gas-phase dissociative ionization e⁻ + Mo(CO)4(SMe2) → Mo(CO)3(SMe2)⁺ + CO + 2 e⁻; PBE0-D3(BJ)//ωB97X-D3(BJ) (remark: not checked against measurements); thermochemical threshold at 0 K 8.92 eV